Computed values

CdS (P63mc), at 300 K by r2SCAN+rVV10 -> frequency at 50% cumulative lattice thermal conductivity 34 cm⁻¹, frequency at 90% cumulative lattice thermal conductivity 71 cm⁻¹